Calculated properties

crystal  space group  system  method  (-/0) charge transition level above the VBM [eV]  (-/0) charge transition level below the CBM [eV]  (2-/-) charge transition level above the VBM [eV]  (2-/-) charge transition level below the CBM [eV]
ScAlO3 perovskite  Pnma  Cr on Sc's site  r2SCAN with HSE06 band edges  4.30  2.27  5.94  0.63